DFT results

Formula  Space group  System  Functional  Remark  Result
Hg1 Tl1  Pm-3m  (1 1 0) face, 8.0 Å film  optB86b-vdW  -  density of states within about 0.2 eV of the Fermi level 0.541 states/eV per atom
SnSeTe  C2/m  -  optB86b-vdW  -  density of states within about 0.2 eV of the Fermi level 0.443 states/eV per atom
Mo1 Rh3 Zn2  P4/mmm  (1 1 0) face, 4.0 Å film  optB88-vdW  -  density of states within about 0.2 eV of the Fermi level 0.961 states/eV per atom
Mo4 Nb4 W3  C2/m  (1 1 0) face, 13.3 Å film  SOGGA  -  density of states within about 0.2 eV of the Fermi level 0.719 states/eV per atom
Fe1 Ru1 Sn1 Zr1  F-43m  (1 1 0) face, 8.9 Å film  BEEF-vdW  -  density of states within about 0.2 eV of the Fermi level 0.759 states/eV per atom; spin polarisation near the Fermi level -51.99 %; largest spin moment on one atom 2.112 μB
Ag3 Mg1  -  (0001)-oriented film, about 7 Å thick, with Cu for the outermost Ag  HISS  doubtful  density of states within about 0.2 eV of the Fermi level 0.531 states/eV per atom
Au1 Ta1 W1  -  (100)-oriented film, about 8 Å thick, with Ag for the outermost Au  HISS  -  density of states within about 0.2 eV of the Fermi level 0.498 states/eV per atom
In2 Mg6 N1  Fm-3m  (1 1 1) face, 20.4 Å film  LDA  -  density of states within about 0.2 eV of the Fermi level 0.391 states/eV per atom